First-principles data

The (100) surface of NaFeAs (P4/nmm) (5.8 Å film) was studied in LDA (remark: doubtful), where its density of states N(E) averaged over approximately EF ± 0.2 eV equals 1.161 states/eV per atom.

Within GGA-PBEsol, a (010) slab of PdNiGeSi (Pmc21) (17.7 Å thin film) is found to have a density of states N(E) averaged over approximately EF ± 0.2 eV of 0.405 states/eV per atom.

The (010) surface of TaWC2 (C2/m) (6.2 Å film) was studied in GGA-PBE, where its density of states N(E) averaged over approximately EF ± 0.2 eV equals 0.517 states/eV per atom.

Within GGA-PBEsol, Cu3Ti-type Cu3Sn is found to have a density of states N(E) averaged over approximately EF ± 0.2 eV of 0.268 states/eV per atom.

Within MS2, a sheet of HfSeTe (P3m1) (2 layers) is found to have a density of states N(E) averaged over approximately EF ± 0.2 eV of 0.200 states/eV per atom.

The (110) surface of Th (Fm-3m) (8.8 Å film) was studied in GGA-PBEsol, where its density of states N(E) averaged over approximately EF ± 0.2 eV equals 1.538 states/eV per atom.

A (100) slab of YCuAs2 (P4/nmm) (3.9 Å thin film) was studied in r²SCAN (remark: doubtful), where its density of states N(E) averaged over approximately EF ± 0.2 eV equals 0.196 states/eV per atom.

Within GGA-PBEsol, Ta2WMo (Immm) is found to have a density of states N(E) averaged over approximately EF ± 0.2 eV of 0.695 states/eV per atom, an average Fermi velocity of 5.998 10⁵ m/s, an isotropic shear modulus μ (Hill approximation) of 85.46 GPa, a Hill Young's modulus EH of 230.5 GPa, a Hill-averaged Poisson ratio of 0.349 and a polycrystalline longitudinal sound velocity of 4.764 km/s.

The (11-20) surface of rhombohedral Bi (R-3m) (4.6 Å film) was studied in r2SCAN+rVV10, where its density of states N(E) averaged over approximately EF ± 0.2 eV equals 0.300 states/eV per atom.

CoCuAl2 (P4/mmm) was studied in GGA-PBEsol, where its density of states N(E) averaged over approximately EF ± 0.2 eV equals 0.444 states/eV per atom, its average Fermi velocity equals 4.796 10⁵ m/s, its spin polarisation in the vicinity of the Fermi level equals 2.75 % and its largest on-site spin moment equals 0.349 μ_B.

Within GGA-PBEsol, a (10-10) slab of W2Mo (P-3m1) (15.4 Å thin film) is found to have a density of states N(E) averaged over approximately EF ± 0.2 eV of 0.594 states/eV per atom.

LuLaTe6 (Amm2) was studied in PBE+D3(BJ) (remark: doubtful), where its density of states N(E) averaged over approximately EF ± 0.2 eV equals 0.251 states/eV per atom.

Within r²SCAN, a (001)-cut slab of AuO2 (thickness ≈ 7 Å, Sb substituted for the outermost Au) is found to have a density of states N(E) averaged over approximately EF ± 0.2 eV of 0.235 states/eV per atom.

Within GGA-PBE, a (010) slab of FeNiB2 (Amm2) (4.4 Å thin film) is found to have a density of states N(E) averaged over approximately EF ± 0.2 eV of 0.752 states/eV per atom, a spin polarisation in the vicinity of the Fermi level of -24.49 % and a largest on-site spin moment of 2.142 μ_B.

Within GGA-PBEsol, Hf2TiCN2 (P3m1) is found to have a density of states N(E) averaged over approximately EF ± 0.2 eV of 0.297 states/eV per atom, an isotropic shear modulus μ (Hill approximation) of 184.6 GPa, a Hill Young's modulus EH of 450.7 GPa, a stiffness matrix element C11 of 504.2 GPa, a stiffness matrix element C12 of 134.8 GPa and a stiffness matrix element C13 of 165.9 GPa.

A (001) slab of B20 MnSi (P213) (6.7 Å thin film) was studied in GGA-PBEsol, where its density of states N(E) averaged over approximately EF ± 0.2 eV equals 0.599 states/eV per atom, its spin polarisation in the vicinity of the Fermi level equals -36.43 % and its largest on-site spin moment equals 2.571 μ_B.